Simulation summary

SrZnAsF (P4/nmm), (100) surface, 8.1 Å film | vdW-DF-C09 | theoretical minimum direct band gap 1.210 eV
Ba2SeTe(110) surface (P4/mmm), t_film = 13.5 Å | PBEsol | theoretical minimum direct band gap 1.636 eV